Calculated properties

trisilylamine adsorbate on a bare GaAs(110) surface, coverage 0.74 per nm², intact | r2SCAN+rVV10 | d_min(H_ads-Ga_surf): 2.08 Å | largest change in Si–H bond distance upon adsorption: 0.035 Å | largest change in Si–N bond distance upon adsorption: 0.024 Å